Calculated properties

- Fe1 Nb1 Ru2(110) (P4/mmm, no. 123), 6.6 Å thick: HSE06 hybrid DFT (remark: doubtful) E_vac − EF 4.6 eV
- Y4Hf2As5P (Cm): DFT-LDA (remark: doubtful: it includes the strain energy of another functional's geometry) formation enthalpy -1.5 eV/atom
- Y2SbTe (P4/mmm): DFT (PBEsol) c13 15.59 GPa, c33 177.3 GPa, c44 22.10 GPa, VRH Poisson's ratio 0.267, polycrystalline longitudinal elastic wave velocity vl 4.347 km s⁻¹, polycrystalline shear wave velocity 2.451 km s⁻¹
- RbKLiAs (P21/m): DFT (PBEsol) shear modulus (VRH average) 8.57 GPa, VRH Young's modulus 21.92 GPa, VRH Poisson's ratio 0.280, polycrystalline longitudinal elastic wave velocity vl 3.196 km s⁻¹, polycrystalline shear wave velocity 1.767 km s⁻¹, elastic Debye temperature θD 186.1 K
- K2 Pd3 Te4 (Fmmm, no. 69): r²SCAN+SOC (remark: doubtful: it includes the strain energy of another functional's geometry) formation enthalpy -0.7 eV/atom
- Sc2CoIn (P4/mmm), (110) surface, 4.5 Å film: DFT (PBEsol) density of states N(E) averaged over approximately EF ± 0.2 eV 0.889 states/eV per atom, largest local magnetic moment (spin contribution) 0.000 μ_B
- Al1 Pd2 Sr2(100) (Fdd2, no. 43), 10.2 Å thick: optB88-vdW E_vac − EF 3.0 eV
- N1 Pt1 Rh1 Sr2 (P4/mmm, no. 123), O_N, site fraction 1/6: DFT (PBEsol) energy of substitution -2.4 eV
- ordered Mg0.25Hg0.25Zn0.5Te0.25Se0.75 (Cm, no. 8): evGW0@r²SCAN calculated VBM–CBM gap 2.0 eV
- Al5 Cu2, film with its surfaces parallel to the (101) planes, t ≈ 8 Å, outermost Cu atoms replaced with Ni: AM05 density of states N(E) averaged over approximately EF ± 0.2 eV 0.391 states/eV per atom
- RbLi2InCl6 (R-3), neutral H interstitial, 30-atom cell: DFT-LDA calculated max. energy gap near EF 2.325 eV, calculated HOMO-LUMO gap 0.243 eV
- InAl7P2As6 (Pm), neutral P interstitial, 32-atom cell: DFT (PBEsol) calculated HOMO-LUMO gap 0.000 eV